{"formula": "Ge1 Ta1 Ti2(110) surface", "sg": "P4/mmm", "case": "film 4.7 angstroms in thickness", "xc": "HSE12+SOC", "average DOS within approximately ±0.2 eV of the Fermi level [states/eV per atom]": 0.480}